Calculated properties

- Al₂Ga₂P₃N (space group P3m1, trigonal): PBE0 calculated VBM–CBM gap 0.9 eV
- BiAlScLiO₆ (space group R3, rhombohedral): DFT-HSE06 calculated VBM–CBM gap 2.8 eV
- CoV₅ (space group P2/m, monoclinic): r2SCAN+rVV10 calculated VBM–CBM gap 0.0 eV
- La₃SbTe₂ (space group Immm, orthorhombic): DFT-PBEsol calculated VBM–CBM gap 0.0 eV
- Sr₂LiNS (space group P4/mmm, tetragonal): MN12-SX calculated VBM–CBM gap 1.1 eV
- GaInSe₂ (space group Cm, monoclinic): HSEsol calculated VBM–CBM gap 1.4 eV
- Hg₂AsI₂ (space group P1̄, triclinic), at 2 gigapascals: M05 calculated VBM–CBM gap 2.7 eV
- ScGaAl2N4 (space group Pm), at 8 GPa: DSH calculated VBM–CBM gap 5.0 eV
- CdS (space group P3121): DFT (LDA) (remark: doubtful: the gap is so narrow that the bands may be crossed or inverted) calculated VBM–CBM gap 0.1 eV [experiment: CdS (hexagonal (greenockite)): band gap = 2.42 eV (direct)]
- SnZn4Te2Se3 (space group Cm): DFT-PBEsol calculated VBM–CBM gap 1.1 eV
- TiHfGe₂O₈ (space group I4̄, tetragonal), at 8 gigapascals: r2SCAN+D3(BJ)-ATM calculated VBM–CBM gap 3.1 eV
- Pb₄Se₃Te (space group Cmmm, orthorhombic): TASK calculated VBM–CBM gap 1.3 eV